Calculated properties

We ran transition-state theory on optB88-vdW//r²SCAN+rVV10 on the reaction Si(nBu)(OH)3 → C4H11O3Si* + H* (by C-H scission; Si(nBu)(OH)3 = butyltrihydroxysilane) on bare Cu(111) slab (in-plane cell area 0.88 nm², pressure of the gas 10 Pa) (remark: r2SCAN+rVV10 missed its lab check on sticking probabilities; crowded by its periodic images; with estimated vibrations) and found that its log10(k/s⁻¹) from the adsorbed state at 250 °C is -1.7.